Relaxed structures from a DFT study of interstitial O near the interface of amorphous HfO2 on amorphous In2O3

They can include metastable forms and reference structures, such as a clean host or a free molecule. Learned potentials proposed many of the starting structures, and made any amorphous part.

A periodic cell (Hf40In52O159), relaxed in r2SCAN:
251
Lattice="11 0 0 0 11 0 0 0 26.2338" pbc="T T T"
O 10.858 9.506 0.046
Hf 7.691 8.136 0.243
O 9.492 7.154 0.301
O 5.782 9.461 0.294
Hf 5.594 5.495 0.371
O 10.967 4.568 0.453
O 3.885 6.444 0.524
O 1.037 0.854 0.619
In 1.79 5.69 0.59
In 9.798 0.235 0.675
O 7.711 0.878 0.776
O 2.714 3.697 1.031
O 2.734 9.717 1.118
In 5.718 0.337 1.433
In 0.752 2.908 1.436
In 4.211 8.3 1.393
O 3.776 1.284 1.641
O 6.525 7.138 1.653
O 8.64 9.353 1.686
O 9.887 1.991 1.927
In 10.724 8.331 1.911
In 7.915 2.864 2.075
O 5.572 4.597 2.14
O 1.534 7.269 2.076
In 2.106 0.163 2.484
O 6.096 2.014 2.679
In 4.188 3.072 2.747
O 1.021 4.772 2.911
O 8.254 4.719 3.046
O 0.187 10.184 3.091
O 1.361 1.965 3.314
O 5.625 10.177 3.272
O 4.246 7.52 3.375
In 7.482 9.179 3.36
In 6.505 5.929 3.473
In 10.15 5.332 3.62
O 10.03 7.453 3.745
In 2.361 6.443 3.791
In 10.28 1.432 3.946
O 8.243 1.996 4.128
O 3.503 4.52 4.207
O 7.153 7.572 4.521
O 2.679 10.556 4.513
In 6.338 0.941 4.603
O 4.34 1.996 4.679
In 1.579 3.612 4.679
O 10.433 3.428 4.786
In 4.242 9.044 4.854
O 7.905 10.426 4.958
In 0.797 9.58 5.052
O 2.25 8.041 5.284
O 6.414 4.993 5.427
In 8.283 3.581 5.533
O 1.267 5.597 5.564
O 10.714 0.456 5.708
O 9.219 5.488 5.673
In 8.961 7.516 5.658
In 4.798 3.7 5.849
In 3.2 0.855 6.151
O 5.099 10.678 6.182
O 6.679 2.38 6.252
O 1.831 2.537 6.443
O 10.376 8.876 6.481
O 4.627 7.899 6.638
In 8.995 10.531 6.683
In 10.758 4.916 6.994
In 2.632 6.712 6.985
In 6.025 6.324 7.153
O 7.59 7.881 7.195
O 4.183 5.185 7.25
O 9.63 3.083 7.418
In 0.328 1.568 7.534
O 4.204 2.31 7.494
O 1.883 10.862 7.605
In 5.997 1.337 7.901
In 5.729 9.303 7.891
O 1.573 4.986 8.108
O 7.405 10.74 8.087
O 10.086 6.432 8.291
O 10.128 0.084 8.407
In 2.965 3.586 8.565
O 7.295 5.118 8.574
O 1.705 7.672 8.567
In 0.391 9.257 8.571
O 4.708 10.91 9.026
In 8.277 7.133 9.081
O 5.955 7.608 9.117
O 1.506 2.128 9.35
In 8.711 3.465 9.326
In 2.668 0.314 9.601
O 6.633 2.346 9.622
In 0.714 6.032 9.677
O 9.57 8.837 9.677
O 10.471 4.323 9.973
In 8.618 10.774 10
O 4.07 4.186 10.17
In 6.058 4.457 10.168
O 1.357 9.947 10.432
O 9.337 1.764 10.614
O 6.688 9.98 10.841
In 5.575 0.785 10.888
In 0.358 2.821 11.071
O 7.946 7.259 11.182
In 5.716 7.974 11.178
O 3.598 1.149 11.315
O 7.866 4.233 11.26
O 3.605 7.409 11.256
O 0.486 7.106 11.411
O 1.715 4.668 11.49
O 5.77 5.865 11.74
In 9.716 8.236 11.765
In 3.685 5.395 11.946
In 2.014 8.569 11.854
O 9.037 10.247 12.083
In 8.301 2.554 12.397
O 6.738 1.173 12.513
O 0.96 1.556 12.719
In 7.706 5.793 12.742
O 10.243 3.649 12.848
In 0.26 5.444 12.861
In 3.027 2.259 13.023
O 4.484 3.69 13.104
O 5.87 8.676 13.199
O 0.214 8.998 13.223
In 7.228 10.249 13.238
In 10.517 10.956 13.332
O 9.539 6.753 13.374
O 3.108 9.057 13.547
O 9.294 1.56 13.994
O 7.259 3.557 14.089
O 4.028 6.071 14.15
O 1.642 3.879 14.188
O 3.683 0.995 14.521
Hf 0.14 2.633 14.608
O 6.786 6.044 14.587
O 0.849 6.397 14.615
Hf 4.548 8.102 14.708
Hf 5.434 4.355 14.773
O 8.862 9.285 14.804
In 2.261 10.422 14.854
Hf 10.469 7.909 15.009
O 6.982 0.376 15.125
O 0.524 0.537 15.112
Hf 2.462 5.502 15.478
Hf 7.974 2.279 15.566
O 9.704 3.678 15.626
O 1.126 8.795 15.696
O 3.621 3.882 15.917
O 6.158 8.396 15.878
O 3.943 9.773 15.98
Hf 5.01 0.623 16.054
O 5.938 2.654 16.166
O 9.307 6.545 16.264
O 3.318 7.206 16.275
Hf 7.194 6.869 16.447
O 9.18 0.975 16.584
O 0.91 2.449 16.581
Hf 8.198 10.186 16.556
O 5.71 5.394 16.691
O 10.191 9.745 17.188
Hf 9.41 4.74 17.293
O 1.724 5.087 17.329
Hf 0.12 0.705 17.415
Hf 2.246 8.491 17.362
O 6.26 10.705 17.416
O 3.761 1.268 17.46
O 8.03 3.266 17.452
Hf 2.566 3.162 17.597
O 1.745 10.474 17.641
O 7.982 8.419 17.72
Hf 6.229 4.017 17.98
O 0.631 7.502 18.124
O 7.654 5.633 18.243
O 4.397 3.44 18.562
O 10.614 4.395 18.79
O 1.588 1.651 18.922
Hf 9.925 8.6 18.868
O 8.381 10.491 18.853
O 3.412 9.07 18.973
Hf 3.121 0.209 19.098
O 10.171 1.475 19.103
Hf 6.563 9.692 19.097
O 5.884 7.824 19.341
Hf 1.17 5.82 19.362
O 3.072 6.374 19.542
O 2.133 3.911 19.62
O 8.981 7.176 19.933
O 5.048 10.821 19.864
O 6.115 4.45 20.089
Hf 0.293 2.883 20.156
Hf 7.099 6.383 20.232
O 10.348 9.841 20.345
Hf 8.967 0.572 20.488
Hf 4.072 3.604 20.536
Hf 4.003 7.742 20.472
O 0.4 7.398 20.588
O 2.014 10.226 20.576
O 7.213 1.777 20.678
O 3.61 1.644 20.804
O 7.153 10.192 21.103
O 0.268 4.906 21.18
O 8.418 5.09 21.297
O 9.636 2.446 21.372
O 5.415 6.702 21.49
O 1.33 0.003 21.615
Hf 5.627 0.753 21.581
Hf 9.842 6.5 21.838
Hf 0.783 8.994 21.8
Hf 7.416 3.479 21.861
O 3.185 4.689 21.976
O 7.765 7.546 22.034
O 2.754 8.053 22.046
O 1.135 2.549 22.062
O 5.337 2.821 22.175
O 9.294 0.122 22.475
O 9.949 8.484 22.674
O 4.188 10.902 22.74
Hf 8.023 9.544 22.901
Hf 2.515 1.163 22.953
Hf 1.29 4.49 23.016
O 0.665 6.534 23.143
O 6.41 4.809 23.172
Hf 10.237 1.798 23.334
Hf 6.412 6.83 23.385
O 6.731 0.336 23.539
O 8.203 2.793 23.543
Hf 4.404 4.437 23.633
O 6.127 8.852 23.662
O 3.006 2.876 23.916
O 9.249 6.255 23.934
O 1.1 9.072 23.872
O 0.85 0.713 23.997
O 10.741 3.69 24.021
O 4.504 6.474 23.957
Hf 2.585 7.339 24.029
O 2.471 5.26 24.509
Hf 5.008 10.317 24.573
Hf 10.433 7.869 24.716
O 8.554 9.018 24.834
O 3.175 0.476 24.929
O 3.473 8.948 24.942
O 9.352 1.153 25.074
Hf 7.427 1.785 25.134
In 9.391 4.74 25.364
O 6.864 6.57 25.408
O 5 3.915 25.519
O 5.495 1.137 25.634
O 1.216 7.32 25.614
Hf 1.732 10.178 25.562
In 3.595 2.283 25.946
O 7.814 3.608 26.221

A periodic cell (Hf40In52O159, charge -1, net moment 1 μB), relaxed in r2SCAN:
251
Lattice="11 0 0 0 11 0 0 0 26.2338" pbc="T T T"
O 10.846 9.492 0.001
O 9.527 7.131 0.237
Hf 7.737 8.12 0.18
Hf 5.635 5.44 0.321
O 5.841 9.459 0.283
O 0.028 4.58 0.409
In 1.839 5.709 0.486
O 3.937 6.405 0.527
In 9.836 0.264 0.616
O 1.032 0.807 0.638
O 7.715 0.915 0.76
O 2.738 3.678 1.016
O 2.778 9.622 1.155
In 5.731 0.331 1.415
In 4.333 8.259 1.39
In 0.774 2.923 1.452
O 3.779 1.252 1.623
O 6.552 7.132 1.617
O 8.658 9.338 1.645
O 9.899 2.01 1.906
In 10.718 8.301 1.875
O 1.493 7.187 2.049
In 7.914 2.859 2.061
O 5.598 4.573 2.111
In 2.113 0.13 2.464
O 6.092 2 2.675
In 4.186 3.054 2.721
O 1.003 4.714 2.931
O 8.248 4.694 3.089
O 0.2 10.14 3.081
O 5.637 10.142 3.245
O 1.371 1.933 3.323
In 7.51 9.16 3.325
O 4.274 7.464 3.375
In 6.482 5.928 3.456
In 10.155 5.321 3.643
O 10.004 7.44 3.724
In 2.362 6.402 3.762
In 10.285 1.409 3.925
O 8.245 1.957 4.106
O 3.497 4.497 4.19
O 7.145 7.568 4.503
O 2.687 10.531 4.514
In 6.34 0.917 4.591
O 4.338 1.98 4.671
In 1.565 3.586 4.695
O 10.416 3.395 4.786
In 4.249 9.016 4.837
O 7.911 10.393 4.945
In 0.799 9.556 5.043
O 2.251 8.005 5.252
O 6.408 4.996 5.42
In 8.291 3.571 5.5
O 1.25 5.572 5.573
In 8.945 7.511 5.649
O 10.723 0.445 5.701
O 9.228 5.482 5.696
In 4.8 3.692 5.831
In 3.204 0.841 6.15
O 6.687 2.373 6.231
O 5.106 10.666 6.167
O 1.837 2.533 6.465
O 10.374 8.861 6.473
O 4.622 7.896 6.635
In 9.005 10.525 6.672
In 10.747 4.927 7.05
In 2.616 6.703 6.981
O 4.175 5.178 7.237
In 6.018 6.319 7.158
O 7.586 7.872 7.199
O 9.628 3.079 7.428
In 0.327 1.566 7.547
O 4.213 2.313 7.482
O 1.888 10.868 7.619
In 6.008 1.346 7.892
In 5.73 9.31 7.883
O 1.574 5.007 8.139
O 7.412 10.748 8.072
O 10.096 6.46 8.331
O 10.132 0.074 8.406
In 2.963 3.585 8.553
O 7.281 5.129 8.589
O 1.711 7.676 8.57
In 0.383 9.245 8.603
O 4.71 10.924 9.017
In 8.276 7.149 9.101
O 5.938 7.62 9.117
In 8.695 3.471 9.336
O 1.51 2.135 9.373
In 2.667 0.315 9.616
O 6.619 2.363 9.618
In 0.727 6.049 9.736
O 9.569 8.841 9.709
O 10.469 4.328 9.941
In 8.629 10.784 10.006
O 4.041 4.192 10.181
In 6.034 4.47 10.182
O 1.362 9.95 10.457
O 9.325 1.788 10.623
O 6.7 9.996 10.824
In 5.589 0.789 10.883
In 0.353 2.868 11.096
O 7.92 7.283 11.193
In 5.697 7.988 11.175
O 3.611 1.112 11.345
O 7.846 4.257 11.274
O 3.578 7.436 11.28
O 1.663 4.743 11.516
O 0.467 7.159 11.46
O 5.739 5.877 11.743
In 9.688 8.253 11.839
In 2.005 8.603 11.923
In 3.652 5.413 11.968
O 9.056 10.277 12.07
In 8.293 2.59 12.418
O 6.745 1.189 12.514
O 0.957 1.597 12.749
In 7.675 5.828 12.768
O 10.231 3.683 12.853
In 3.034 2.222 13.044
In 0.224 5.508 12.961
O 4.449 3.69 13.111
O 5.851 8.704 13.173
O 0.231 9.033 13.343
In 7.224 10.267 13.257
O 9.492 6.781 13.414
In 10.476 10.971 13.388
O 3.123 9.083 13.607
O 9.281 1.599 14.015
O 7.238 3.597 14.129
O 3.981 6.088 14.149
O 1.59 3.968 14.223
O 3.603 1.052 14.638
Hf 0.143 2.67 14.617
O 6.667 6.12 14.573
O 0.776 6.457 14.738
Hf 4.58 8.11 14.72
O 8.811 9.386 14.691
Hf 5.383 4.385 14.788
In 2.252 10.406 14.961
O 6.924 0.419 15.147
O 0.508 0.55 15.146
Hf 10.495 8.061 15.182
Hf 2.435 5.569 15.536
Hf 7.963 2.286 15.59
O 9.71 3.7 15.637
O 6.246 8.499 15.838
O 1.255 8.768 15.827
O 3.599 3.908 15.921
O 4.062 9.838 15.932
Hf 4.954 0.726 16.186
O 5.928 2.696 16.21
O 9.228 6.584 16.266
O 3.346 7.251 16.307
Hf 7.16 6.883 16.461
Hf 8.102 10.165 16.5
O 9.154 0.92 16.581
O 0.897 2.453 16.614
O 5.713 5.408 16.7
O 10.084 9.505 16.929
Hf 9.426 4.787 17.298
Hf 0.094 0.75 17.4
O 1.716 5.076 17.35
O 8.064 3.28 17.453
O 6.294 10.902 17.525
O 3.674 1.248 17.602
Hf 2.587 3.144 17.637
Hf 2.272 8.444 17.59
O 7.86 8.428 17.732
O 1.615 10.454 17.711
Hf 6.266 4.044 17.985
O 0.494 7.432 18.098
O 4.082 9.451 18.159
O 7.672 5.638 18.259
O 4.416 3.552 18.522
O 10.62 4.45 18.804
Hf 9.86 8.625 18.798
O 8.42 10.401 18.807
O 10.093 1.563 19.043
O 1.524 1.665 18.983
Hf 6.471 9.626 19.028
O 3.026 6.746 19.217
O 5.885 7.725 19.235
Hf 2.902 0.086 19.326
Hf 1.224 5.859 19.357
O 2.191 3.937 19.63
O 2.293 9.114 19.743
O 8.977 7.241 19.925
Hf 0.255 2.928 20.146
O 6.139 4.443 20.113
O 10.508 9.921 20.181
Hf 7.104 6.405 20.256
O 4.789 10.112 20.316
Hf 8.925 0.587 20.397
Hf 4.045 7.992 20.397
O 3.973 1.567 20.5
Hf 4.16 3.559 20.51
O 7.162 1.751 20.606
O 0.45 7.349 20.631
O 7.189 10.195 21.003
O 0.308 4.882 21.199
O 9.569 2.489 21.333
O 8.454 5.103 21.265
O 1.881 10.957 21.316
O 5.393 6.817 21.462
Hf 0.984 9.118 21.542
Hf 5.634 0.649 21.581
Hf 7.438 3.473 21.798
Hf 9.902 6.529 21.813
O 1.098 2.476 22.03
O 3.215 4.641 21.953
O 7.788 7.552 22.029
O 2.854 8.021 22.037
O 5.349 2.8 22.2
O 9.305 0.126 22.36
O 10.043 8.533 22.577
O 4.205 0.037 22.838
Hf 8.073 9.533 22.841
Hf 2.36 1.042 22.977
Hf 1.313 4.439 23.019
O 6.424 4.83 23.087
O 0.693 6.472 23.197
Hf 10.174 1.805 23.295
Hf 6.376 6.848 23.345
O 6.763 0.332 23.491
O 8.173 2.798 23.517
Hf 4.437 4.358 23.591
O 6.149 8.872 23.626
O 1.21 9.092 23.733
O 2.977 2.816 23.873
O 9.292 6.29 23.897
O 0.722 0.655 23.983
O 10.731 3.67 24.003
O 4.514 6.403 23.951
Hf 2.627 7.315 23.951
O 2.478 5.227 24.526
Hf 10.497 7.901 24.6
Hf 5.012 10.306 24.562
O 8.592 9.005 24.762
O 3.554 8.883 24.927
O 3.095 0.393 24.985
O 9.293 1.136 25.025
Hf 7.394 1.813 25.109
In 9.425 4.796 25.355
O 6.877 6.563 25.367
O 5.03 3.849 25.486
O 5.477 1.113 25.606
O 1.305 7.467 25.588
Hf 1.775 9.996 25.593
In 3.551 2.234 25.908
O 7.827 3.653 26.205

A periodic cell (Hf40In52O159, charge -2), relaxed in r2SCAN:
251
Lattice="11 0 0 0 11 0 0 0 26.2338" pbc="T T T"
O 10.881 9.513 0.019
Hf 7.765 8.127 0.239
O 10.994 4.493 0.271
Hf 5.529 5.557 0.288
O 9.557 7.213 0.342
O 5.807 9.51 0.3
In 1.775 5.671 0.508
O 1.017 0.855 0.643
O 3.837 6.486 0.579
In 9.832 0.236 0.699
O 7.729 0.889 0.813
O 2.712 3.694 1.028
O 2.685 9.636 1.18
In 5.708 0.381 1.41
In 0.742 2.914 1.422
In 4.283 8.345 1.381
O 3.769 1.295 1.642
O 6.487 7.219 1.644
O 8.658 9.388 1.696
O 9.886 2.02 1.946
In 10.733 8.347 1.891
In 7.91 2.875 2.038
O 5.561 4.649 2.074
O 1.446 7.169 2.069
In 2.105 0.171 2.461
O 6.082 2.06 2.68
In 4.182 3.111 2.688
O 0.918 4.698 2.874
O 0.177 10.188 3.089
O 8.194 4.691 3.16
O 1.341 1.952 3.339
In 7.459 9.216 3.332
O 5.598 10.21 3.275
In 6.41 5.991 3.44
O 4.252 7.521 3.384
In 10.121 5.373 3.63
In 2.359 6.448 3.755
O 10.01 7.485 3.756
In 10.27 1.462 3.957
O 8.227 1.974 4.118
O 3.465 4.547 4.163
O 7.126 7.606 4.495
O 2.66 10.569 4.529
In 6.309 0.967 4.591
O 4.303 2.033 4.665
In 1.548 3.616 4.655
O 10.395 3.453 4.849
In 4.223 9.069 4.841
In 0.768 9.587 5.037
O 7.863 10.422 4.978
O 2.221 8.046 5.256
In 8.202 3.656 5.408
O 6.336 5.061 5.413
O 1.232 5.605 5.53
In 8.917 7.559 5.644
O 10.704 0.477 5.718
O 9.168 5.529 5.683
In 4.751 3.736 5.828
In 3.172 0.889 6.146
O 6.65 2.441 6.225
O 5.081 10.728 6.189
O 1.811 2.575 6.448
O 10.35 8.901 6.485
O 4.591 7.945 6.635
In 8.981 10.569 6.68
In 10.712 4.908 6.964
In 2.574 6.734 6.962
O 4.127 5.221 7.238
In 5.976 6.361 7.165
O 7.555 7.909 7.195
O 4.185 2.356 7.489
O 9.635 3.096 7.487
In 0.304 1.609 7.552
O 1.867 10.912 7.631
In 5.984 1.391 7.886
In 5.705 9.354 7.882
O 1.515 5.007 8.106
O 7.388 10.789 8.085
O 10.041 6.415 8.29
O 10.109 0.112 8.417
O 1.658 7.692 8.547
In 2.933 3.625 8.556
O 7.25 5.151 8.601
In 0.373 9.299 8.582
O 4.688 10.966 9.027
In 8.254 7.164 9.076
O 5.904 7.652 9.099
O 1.483 2.173 9.378
In 8.698 3.512 9.367
In 2.65 0.361 9.627
O 6.604 2.378 9.627
In 0.664 6.063 9.679
O 9.554 8.854 9.676
In 8.605 10.809 10.004
O 10.422 4.389 10.084
O 4.024 4.209 10.178
In 6.019 4.468 10.189
O 1.353 9.969 10.437
O 9.311 1.81 10.642
O 6.659 10.002 10.828
In 5.563 0.814 10.893
In 0.345 2.861 11.12
O 7.906 7.303 11.166
O 3.551 7.428 11.233
In 5.656 8.009 11.155
O 7.808 4.254 11.324
O 3.587 1.159 11.357
O 0.449 7.14 11.417
O 1.674 4.711 11.546
O 5.723 5.908 11.715
In 9.68 8.262 11.795
In 1.982 8.59 11.877
In 3.65 5.417 11.977
O 9.031 10.281 12.05
O 6.735 1.172 12.518
In 8.279 2.581 12.458
O 0.947 1.559 12.743
In 7.635 5.877 12.747
O 10.225 3.663 12.904
In 0.191 5.5 12.901
In 3.025 2.265 13.081
O 4.492 3.693 13.116
O 5.857 8.652 13.179
In 7.208 10.242 13.237
O 0.205 9.014 13.254
O 9.477 6.785 13.385
In 10.467 10.946 13.379
O 3.147 9.085 13.533
O 9.272 1.547 14.029
O 3.969 6.09 14.118
O 7.227 3.469 14.195
O 1.637 3.864 14.205
O 3.684 1.011 14.601
Hf 0.124 2.63 14.621
O 6.694 6.009 14.592
O 0.771 6.4 14.695
Hf 4.541 8.086 14.713
O 8.79 9.326 14.655
Hf 5.424 4.292 14.832
In 2.275 10.436 14.833
O 0.522 0.534 15.138
Hf 10.436 8.001 15.133
O 6.926 0.332 15.159
Hf 2.429 5.482 15.475
Hf 7.955 2.199 15.655
O 9.687 3.599 15.681
O 1.208 8.808 15.654
O 6.202 8.413 15.83
O 3.624 3.858 15.919
O 3.899 9.734 16.046
Hf 4.976 0.592 16.19
O 9.214 6.511 16.246
O 5.913 2.582 16.265
O 3.353 7.16 16.287
Hf 7.149 6.819 16.487
Hf 8.121 10.064 16.503
O 9.174 0.817 16.603
O 0.926 2.438 16.596
O 5.718 5.326 16.735
O 10.058 9.315 16.885
Hf 9.382 4.719 17.323
O 1.714 5.058 17.288
Hf 2.246 8.462 17.344
Hf 0.132 0.78 17.438
O 8.027 3.206 17.51
O 6.288 10.702 17.515
O 3.723 1.167 17.598
Hf 2.603 3.118 17.627
O 7.867 8.362 17.752
O 1.544 10.384 17.811
Hf 6.241 3.98 18.08
O 0.628 7.454 18.067
O 7.663 5.608 18.272
O 4.389 3.48 18.634
O 10.59 4.441 18.788
Hf 9.937 8.601 18.834
O 8.552 10.358 18.848
O 1.579 1.635 18.942
O 10.128 1.57 19.036
O 3.212 8.976 19.063
Hf 6.636 9.601 19.143
Hf 3.002 0.061 19.307
Hf 1.173 5.801 19.313
O 5.873 7.75 19.308
O 2.101 3.936 19.494
O 3.098 6.311 19.537
O 9.026 7.22 19.932
O 4.978 10.458 19.995
O 6.208 4.439 20.138
Hf 0.334 2.833 20.264
Hf 7.144 6.36 20.283
O 10.551 9.87 20.268
Hf 9.098 0.576 20.475
Hf 4.047 7.68 20.463
O 3.867 1.544 20.594
O 7.211 1.689 20.62
Hf 3.884 3.558 20.605
O 0.491 7.404 20.586
O 7.22 10.13 21.067
O 2.153 10.535 21.131
O 0.327 4.888 21.178
O 9.433 2.604 21.338
O 8.476 5.119 21.313
Hf 5.632 0.697 21.533
O 5.498 6.733 21.537
O 0.347 1.227 21.58
O 2.001 2.91 21.651
Hf 0.906 9.033 21.718
Hf 7.492 3.438 21.787
Hf 9.936 6.501 21.84
O 3.403 4.942 22.047
O 2.839 8.024 22.041
O 7.841 7.511 22.078
O 5.347 2.809 22.174
O 9.192 0.074 22.46
Hf 2.328 1.107 22.599
O 10.036 8.491 22.644
O 4.184 0.063 22.812
Hf 8.007 9.495 22.893
Hf 1.474 4.502 22.978
O 0.77 6.506 23.133
O 6.513 4.779 23.182
Hf 10.2 1.659 23.269
Hf 6.457 6.799 23.421
O 6.751 0.301 23.531
O 8.264 2.827 23.597
Hf 4.539 4.304 23.619
O 6.122 8.826 23.656
O 3.068 2.773 23.848
O 10.928 3.527 23.798
O 1.173 9.064 23.806
O 9.374 6.205 23.934
O 0.935 0.677 23.97
Hf 2.675 7.297 24.011
O 4.612 6.375 24.129
O 2.511 5.22 24.57
Hf 5.003 10.365 24.556
Hf 10.498 7.865 24.688
O 8.583 8.958 24.808
O 3.525 8.901 24.937
O 3.242 0.383 25.143
O 9.361 1.017 25.053
Hf 7.465 1.725 25.123
In 9.447 4.501 25.119
O 6.956 6.545 25.438
Hf 1.782 10.124 25.531
O 5.539 1.172 25.622
O 5.024 3.89 25.564
O 1.282 7.366 25.587
In 3.544 2.275 25.883
O 7.907 3.532 26.198

A periodic cell (Hf40In52O159), relaxed in HSE06:
251
Lattice="11 0 0 0 11 0 0 0 26.2338" pbc="T T T"
O 10.884 9.491 0.064
Hf 7.71 8.143 0.225
Hf 5.534 5.504 0.314
O 9.51 7.146 0.269
O 5.842 9.481 0.271
O 0.012 4.534 0.389
In 9.842 0.253 0.582
O 1.097 0.813 0.601
In 1.777 5.692 0.624
O 3.846 6.456 0.565
O 7.736 0.87 0.727
O 2.72 3.657 0.985
O 2.83 9.649 1.213
In 5.737 0.354 1.395
In 0.776 2.9 1.439
In 4.371 8.28 1.445
O 3.788 1.274 1.61
O 6.453 7.187 1.633
O 8.654 9.312 1.699
O 9.92 1.953 1.884
In 7.957 2.86 2.027
In 10.699 8.338 1.952
O 5.578 4.629 2.094
O 1.451 7.218 2.116
In 2.139 0.157 2.496
O 6.121 2.037 2.616
In 4.205 3.087 2.68
O 1.008 4.727 2.889
O 8.296 4.733 2.956
O 0.229 10.163 3.117
O 5.654 10.195 3.222
O 1.364 1.945 3.306
In 6.57 5.913 3.426
O 4.216 7.55 3.417
In 7.489 9.206 3.367
In 10.167 5.316 3.62
In 2.358 6.46 3.807
O 10.029 7.416 3.754
In 10.291 1.421 3.919
O 8.264 2.018 4.074
O 3.487 4.518 4.158
In 6.351 0.972 4.545
O 7.198 7.56 4.469
O 2.693 10.567 4.524
O 4.366 2.031 4.629
In 1.578 3.608 4.662
O 10.438 3.408 4.753
In 4.224 9.059 4.873
O 7.911 10.461 4.942
In 0.818 9.609 5.086
O 2.239 8.046 5.316
O 6.429 5.013 5.393
In 8.336 3.555 5.538
O 1.276 5.581 5.566
In 8.975 7.493 5.639
O 10.705 0.469 5.697
O 9.246 5.465 5.679
In 4.803 3.745 5.788
In 3.229 0.897 6.118
O 5.117 10.712 6.127
O 6.705 2.394 6.188
O 1.833 2.544 6.426
O 10.364 8.881 6.465
O 4.654 7.937 6.634
In 9.008 10.534 6.666
In 10.771 4.938 7.034
In 2.624 6.72 7
In 6.034 6.341 7.128
O 4.19 5.223 7.206
O 7.614 7.854 7.173
O 4.235 2.367 7.432
O 9.651 3.098 7.423
In 0.348 1.564 7.53
O 1.906 10.891 7.554
In 6.019 1.357 7.813
In 5.762 9.332 7.854
O 1.583 5.003 8.136
O 7.425 10.761 8.052
O 10.089 6.427 8.338
O 10.15 0.076 8.392
In 2.971 3.586 8.534
O 7.286 5.138 8.587
O 1.674 7.661 8.562
In 0.367 9.237 8.588
O 4.728 10.941 8.923
In 8.28 7.152 9.081
O 5.964 7.646 9.079
O 1.536 2.13 9.348
In 8.714 3.467 9.341
In 2.687 0.302 9.535
O 6.636 2.374 9.537
In 0.713 6.024 9.734
O 9.571 8.85 9.707
O 10.483 4.295 9.957
In 8.661 10.783 10.013
In 6.039 4.459 10.143
O 4.052 4.154 10.168
O 1.402 9.941 10.374
O 9.314 1.78 10.617
In 5.641 0.799 10.752
O 6.695 9.996 10.773
In 0.396 2.865 11.104
In 5.662 7.97 11.111
O 3.677 1.042 11.239
O 7.929 7.284 11.166
O 3.559 7.417 11.239
O 7.82 4.228 11.288
O 0.442 7.149 11.441
O 1.662 4.774 11.516
O 5.731 5.878 11.678
In 9.68 8.255 11.83
In 1.974 8.587 11.828
In 3.654 5.407 11.935
O 8.981 10.255 12.107
O 6.701 1.206 12.442
In 8.293 2.56 12.416
In 7.664 5.844 12.702
O 1.13 1.739 12.758
O 10.227 3.675 12.848
In 3.183 2.131 12.914
In 0.232 5.513 12.973
O 4.435 3.7 13.099
O 5.784 8.684 13.092
In 7.087 10.274 13.147
O 0.186 9.014 13.303
O 9.489 6.754 13.398
O 3.091 9.093 13.498
In 10.187 10.767 13.717
O 9.284 1.586 14.014
O 3.96 6.094 14.121
O 7.203 3.414 14.171
O 1.5 4.099 14.276
O 3.723 0.972 14.531
Hf 0.171 2.667 14.533
O 6.702 5.952 14.529
Hf 4.489 8.092 14.642
O 8.816 9.335 14.685
In 2.242 10.461 14.744
Hf 5.414 4.284 14.785
O 0.797 6.5 14.77
O 6.929 0.321 15.11
O 0.531 0.576 15.13
Hf 10.458 7.973 15.187
Hf 2.445 5.522 15.51
Hf 7.964 2.185 15.622
O 9.688 3.585 15.667
O 6.177 8.401 15.666
O 1.169 8.932 15.729
O 3.601 3.861 15.906
O 3.837 9.771 16.048
Hf 4.947 0.623 16.16
O 9.172 6.483 16.235
O 5.911 2.587 16.251
O 3.358 7.222 16.284
Hf 7.112 6.825 16.41
Hf 8.079 10.021 16.515
O 9.188 0.762 16.582
O 0.947 2.486 16.567
O 5.703 5.33 16.687
O 9.956 9.137 16.967
Hf 9.379 4.723 17.273
Hf 2.336 8.592 17.323
Hf 0.134 0.854 17.41
O 1.809 5.092 17.385
O 3.631 1.177 17.541
O 8.033 3.212 17.483
O 6.279 10.763 17.46
Hf 2.603 3.151 17.626
O 7.579 8.37 17.704
Hf 6.247 3.981 18.005
O 1.425 10.401 17.971
O 0.769 7.502 18.118
O 7.639 5.612 18.245
O 4.423 3.398 18.576
O 10.636 4.489 18.753
O 8.522 10.302 18.839
O 1.521 1.716 18.936
O 10.094 1.596 19.027
Hf 10.13 8.655 18.962
O 3.288 9.053 19.106
Hf 6.569 9.683 19.107
Hf 2.959 0.164 19.329
Hf 1.246 5.86 19.339
O 5.822 7.88 19.469
O 2.144 3.923 19.628
O 3.174 6.274 19.641
O 9.039 7.285 19.882
O 4.987 10.822 19.865
Hf 0.255 2.976 20.115
O 6.132 4.497 20.082
Hf 7.145 6.439 20.206
Hf 8.935 0.603 20.41
O 10.53 10.03 20.378
Hf 4.085 3.701 20.533
Hf 4.023 7.71 20.543
O 7.203 1.824 20.577
O 0.45 7.56 20.592
O 3.623 1.73 20.845
O 7.146 10.242 21.049
O 0.292 4.993 21.148
O 2.126 10.638 21.1
O 9.593 2.52 21.307
O 8.432 5.182 21.286
Hf 5.643 0.787 21.528
O 5.47 6.653 21.535
Hf 7.431 3.527 21.796
Hf 9.891 6.607 21.84
Hf 0.894 9.173 21.832
O 1.125 2.566 21.987
O 3.193 4.717 22.005
O 7.809 7.601 22.01
O 5.378 2.871 22.12
O 2.783 8.069 22.094
O 9.105 0.219 22.384
Hf 2.507 1.077 22.712
O 10.012 8.579 22.689
O 4.266 10.943 22.724
O 0.579 0.237 22.803
Hf 8.008 9.579 22.903
Hf 1.291 4.492 22.991
Hf 10.129 1.85 23.247
O 6.458 4.776 23.201
O 0.663 6.523 23.175
Hf 6.477 6.795 23.382
O 8.172 2.747 23.469
O 6.734 0.307 23.55
Hf 4.432 4.372 23.631
O 6.142 8.822 23.639
O 3.054 2.758 23.823
O 9.243 6.304 23.909
O 1.193 9.054 23.915
O 10.699 3.705 23.952
O 4.57 6.403 24.031
O 0.787 0.743 24.143
Hf 2.631 7.292 24.053
O 2.48 5.205 24.487
Hf 5.019 10.303 24.545
Hf 10.469 7.894 24.711
O 8.572 9.03 24.826
O 3.13 0.36 24.866
O 9.326 1.132 24.997
O 3.555 8.866 24.987
Hf 7.41 1.783 25.108
In 9.417 4.786 25.351
O 6.891 6.553 25.427
O 4.987 3.869 25.522
O 5.47 1.124 25.603
O 1.269 7.338 25.632
Hf 1.849 10.019 25.687
In 3.533 2.202 25.873
O 7.885 3.584 26.17
